We ran r²SCAN on the barium zinc oxide BaZnO$_2$ [P3$_1$21, #152] and found that its Fröhlich coupling constant α for electrons is 1.93, its electron-polaron binding energy E$_b$ is 100 meV, its electron polaron effective mass is 0.57 m0, its dimensionless Fröhlich hole–phonon coupling constant is 5.39, its polaron binding energy for holes is 297 meV and its polaronic hole mass is 15 m0.